Calculated properties

Q: What does DFT (LDA) give for a neutral S vacancy (next to 3 Ti) in ZrTiS2Se2 in P3m1 (under -3% of biaxial strain in the (0001) plane, 24-atom cell, from the pure elements) (remark: doubtful: it includes the strain energy of another functional's geometry)?
A: The E_form is 3.1 eV.